Simulation summary

Q: What does r2SCAN+rVV10//rev-vdW-DF2 give for the reaction TiCpCl2* + Al(CH3)2Cl2* → Ti(CH3)CpCl2* + Al(CH3)Cl2* on Al-terminated Al3Ti(110) (remark: this method puts whole depositions too far uphill; may include the slab's own magnetism)?
A: The ΔE of reaction with adsorbates at infinite separation is 0.45 eV.

Q: What does RPBE give for S substituting for Co at the coincidence interface of B20 CoSi(001) with Ta-terminated WC-type TaN(0001) (1 solute per 1.54 nm², 8:21 surface unit cell match, twist angle 0°, TaN strain -0.5% and -1.5%) (remark: the same calculation in r2SCAN missed its lab check; an idealized interface, with no sites tried inside the TaN; the interface was relaxed in a higher electronic state; a lower, rearranged form on a fracture surface isn't counted; the host has moments that may be an artifact; the conductor would break within itself first)?
A: The ΔW_sep per solute atom (Rice-Wang), solute on the CoSi fracture surface, negative for embrittlement is -2.02 eV.

Q: What does a mean-field microkinetic model on optB88-vdW//rev-vdW-DF2 (worse than guessing on published processes) give for a TiCl4/purge/AlCl3/purge/H2/purge thermal ALD cycle for TiAl on γ-TiAl(110) (Al-terminated) (doses: 10 Pa for 2 s then 100 Pa for 10 s then 100 Pa for 10 s, with 5 s purges) (remark: this model missed its lab check; saturation is unsure, as dense layers rebuild the surface; no growth of TiAl, with solid TiCl2 favoured; that may be false, as this functional puts deposition too far uphill; not yet steady)?
A: The net Al gain per ALD cycle at a substrate temperature of 100 °C is 0.016 atoms/nm² and the net Ti gain per ALD cycle at a substrate temperature of 100 °C is -0.013 atoms/nm².

Q: What does DFT-LDA give for ruthenium impurity at the Σ5 (310)[001] symmetric tilt boundary in fcc copper (Cu-site substitution, solute areal density 2.47 nm⁻²) (remark: the functionals differ on the solute's moment)?
A: The magnetic moment of the Ru solute is 0.00 μB.

Q: What does r²SCAN give for TiN [Fm-3m] (in shear on (110) along [001], other stresses relaxed)?
A: The Ti-N bond length (most elongated bond of this type) under a shear strain of 17.5% is 2.133 Å, the Ti-N bond length (most elongated bond of this type) under a shear strain of 21% is 2.141 Å, the Ti-N bond length (most elongated bond of this type) under a shear strain of 24.5% is 2.152 Å and the Ti-N bond length (most elongated bond of this type) under a shear strain of 28% is 2.166 Å.

Task: estimate the rev-vdW-DF2 on r2SCAN+rVV10 geometries result for the reaction Si-N + CH3OH → Si-OCH3 + H-N of one molecule with one Si-N bond in amorphous Si36N22C28H54 (SiCN:H, [H] = 39 at.%) (at one reaction site screened for a low transition-state energy, with a 1.77 Å bond, first shell of attacked Si: 2 N and 2 C, of leaving N: 1 H and 2 Si at 116° and 118° from that bond) (remark: barely checked against measurements; the glass is a bond-switching model; probably about 0.2 eV too low, to judge by coupled cluster on molecules; the attacked bond doesn't fully break).
Answer: transition state energy ETS (referenced to the free gas and pristine glass) 0.39 eV and energy barrier relative to the most stable pre-reaction complex at the bond 0.94 eV

Q: What does DFT-LDA give for polar orthorhombic (Pca21) ZrO2 with Y on 6.25% of the cation sites and compensating vacancies on 1.56% of the O sites, with the dopants filling adjacent cation planes in turn, normal to the polar phase's b axis (stress-free, Zr30Y2O63 cell, uniform polarization reversal with oxygen crossing the cation planes, through Pbcm) (remark: the same calculation in r2SCAN+rVV10 missed its lab check; real films switch at far lower fields)?
A: The intrinsic coercive field from the maximum slope of the switching path, forward is 15.4 MV/cm and the intrinsic coercive field from the maximum slope of the switching path, backward is 15.5 MV/cm.

Q: What does PBE0-D3(BJ)//ωB97X-D3(BJ) give for e + ReOBr → Br + ReO+ + 2e (dissociative ionization, gas phase) (remark: not checked against measurements; a ground state's spin is unsure)?
A: The thermochemical threshold at 0 K is 12.54 eV.